Ge substituting for Al (site 2 of 2) in MnFeAl2 in I-4m2 (1 in 18) was studied in TM (remark: doubtful: it includes the strain energy of another functional's geometry), where its energy of substitution equals 0.0 eV.

Within LDA (VWN), Pt7Ga2Sn(100) surface in I4/mmm (8.1 Å thick) (remark: doubtful: it includes the strain energy of another functional's geometry) is found to have a specific surface energy of 1.9 J/m2.

Within HSE06, a neutral Ag-on-Al antisite in Ag6Al in R-3 (28 atoms per supercell) is found to have a DOS near E_F (about ±0.4 eV) of 0.237 states/eV per atom.

AgBi3O4Br2 in Amm2 was studied in SevenNet-0 (machine-learned potential), where its atomic volume equals 20 A^3/atom.

Within r2SCAN, YNbN2O in Pmc21 is found to have a calculated smallest valence-to-conduction band gap at the same k-point of 2.558 eV.

Ta substituting for Rh in Ti2Rh in I4/mmm (substituted fraction x = 1/9) was studied in PBEsol, where its energy of substitution equals 2.5 eV.

Within r2SCAN, ordered Mg0.5Cd0.5Zn2P2 in C2/m is found to have a calculated bandgap of 0.2 eV.

Ge substituting for Mn in orthorhombic MnAl6 (substituted fraction x = 1/6) was studied in LDA, where its DOS near E_F (about ±0.4 eV) equals 0.384 states/eV per atom.

A neutral Nb-site vacancy in NbVMo2 in Fm-3m (32 atoms per supercell) was studied in PBEsol, where its DOS near E_F (about ±0.4 eV) equals 0.818 states/eV per atom.

Within HSE12s, B substituting for Al (site 3 of 3) in ordered Ga2.5Al1.5N3P in Cm (substituted fraction x = 1/6) is found to have a DOS near E_F (about ±0.4 eV) of 0.009 states/eV per atom.

Ca substituting for Sr in Sr2Pt3Ga4Sn in P-4m2 (1 in 8) was studied in r2SCAN, where its DOS near E_F (about ±0.4 eV) equals 0.435 states/eV per atom.

Within r2SCAN-L, Sn substituting for Ta (site 1 of 2) in TiTaC in R3m (substituted fraction x = 1/8) is found to have a DOS near E_F (about ±0.4 eV) of 0.648 states/eV per atom.

Within r2SCAN, Ba substituting for La in LaCo4Al in P-6m2 (substituted fraction x = 1/6) is found to have a DOS near E_F (about ±0.4 eV) of 0.847 states/eV per atom, a spin polarisation of the electronic states near the Fermi level of -47.78 %, a net spin magnetic moment per cell of 32.25 μ_B and a largest local magnetic moment (spin contribution) of 1.845 μ_B.

PbCuAsF in P4/nmm was studied in r2SCAN, where its DOS near E_F (about ±0.4 eV) equals 0.320 states/eV per atom.

Within HSE06, Sb substituting for Se in TiSn3S6Se2 in R-3m (substituted fraction x = 1/4) (remark: doubtful: it includes the strain energy of another functional's geometry) is found to have an energy of substitution of 1.8 eV.

Within vdW-DF-cx, a neutral Zr-site vacancy in PbFCl-type zirconium oxysulfide (24 atoms per supercell) (remark: doubtful: the moment doesn't fit the electron count, so bands are partly filled on this k-mesh) is found to have a net spin magnetic moment per cell of 0.663 μ_B and a largest local magnetic moment (spin contribution) of 0.057 μ_B.

Within HSE06, Ba3NiRu2Ir3Sb5As in P1 (remark: doubtful: it includes the strain energy of another functional's geometry) is found to have an E_form of -0.6 eV atom⁻¹.

Within HSE06, Pt2ZnGe2(10-10) surface in P-3m1 (11.2 Å thick) is found to have a WF of 4.8 eV.

TiRhCu2(100) surface in I4/mmm (7.1 Å thick) was studied in PBEsol+DMFT, where its maximum dynamically screened moment of a d shell in the paramagnetic state equals 0.194 μ_B, its highest instantaneous on-site magnetic moment of the d electrons equals 1.637 μ_B and its m*/m_band equals 1.121.

ordered GeS0.5Te0.5(100) surface in P21/m (5.8 Å thick) was studied in HSEsol+SOC (remark: doubtful: the cell's symmetry or starting geometry may have kept it from a lower structure), where its calculated bandgap equals 1.3 eV.

Pt substituting for Zn (site 2 of 3) in Zn3Mo2O9 in P21/m (substituted fraction x = 1/6) was studied in PBEsol, where its calculated widest gap in the density of states around E_F equals 1.844 eV and its calculated gap between the highest occupied and lowest unoccupied levels equals 1.844 eV.

In2TeSe in P-3m1 was studied in SevenNet-0+D3(BJ) (machine-learned potential), where its E_form equals -0.4 eV atom⁻¹.

Within r2SCAN, Y3Cu4Zn2(110) surface in C2/m (11.6 Å thick) is found to have a specific surface energy of 1.3 J/m2.

Within LDA, a neutral In-site vacancy in a sheet of ordered In0.25Ga0.75Se (32 atoms per supercell) (remark: doubtful) is found to have a net spin magnetic moment per cell of 0.446 μ_B and a largest local magnetic moment (spin contribution) of 0.094 μ_B.